Simulation summary

Compound, Symmetry, Theory, Calculated smallest direct gap [eV], measured
InGaO3, R-3c, HSE06@PBE, 2.675, "InGaO3 (β-Ga2O3 type, C2/m): band gap 3.3 eV (approximate)"